First-principles data

Ag₃Ga₃SiSe₈ (space group P-4, tetragonal) by DFT-HSE06 → total magnetic moment per atom 0.0 μB per atom
BaGeWO₆ (space group P312, trigonal) by DFT-r2SCAN → total magnetic moment per atom 0.0 μB per atom
Cu₂ZnGeSe₂S₂ (space group Pmn2₁, orthorhombic) by DFT-r2SCAN → total magnetic moment per atom 0.0 μB per atom
fcc Co by r2SCAN+rVV10 → total magnetic moment per atom 1.8 μB per atom; vs experimental value: saturation moment per atom = 1.7 μB (close-packed cubic)
Tc₂Fe₃Si (space group I4₁/amd, tetragonal) by DFT-r2SCAN (remark: the magnetic order is undecided) → total magnetic moment per atom 0.0 μB per atom
Zn₂TeO₅ (space group C2/c, monoclinic) by DFT-r2SCAN → total magnetic moment per atom 0.0 μB per atom
AlSiTe₃ (space group P-31m, trigonal) by HSE06+D3 → total magnetic moment per atom 0.0 μB per atom
cubic CaAuBi by DFT-r2SCAN → total magnetic moment per atom 0.0 μB per atom
Cu2Ni3Se8 (space group R-3m) by DFT-r2SCAN → total magnetic moment per atom 0.0 μB per atom
Sc4GeS3 (space group I4/mmm) by DFT-r2SCAN → total magnetic moment per atom 0.0 μB per atom
wurtzite MgTe by DFT-r2SCAN → total magnetic moment per atom 0.0 μB per atom
SrCoGa₄ (space group Pmma, orthorhombic) by DFT-PBEsol → total magnetic moment per atom 0.0 μB per atom
Ca₂CuO₂Cl (space group R-3m, rhombohedral) by optB86b-vdW → total magnetic moment per atom 0.0 μB per atom
Bi₂MgSnO₆ (space group P2₁/c, monoclinic) by DFT-r2SCAN → total magnetic moment per atom 0.0 μB per atom
SrMg2O3 (space group Immm) by DFT-HSE06 → total magnetic moment per atom 0.0 μB per atom
gamma-LiFeO2 (space group I41/amd) by r2SCAN+U → total magnetic moment per atom 0.0 μB per atom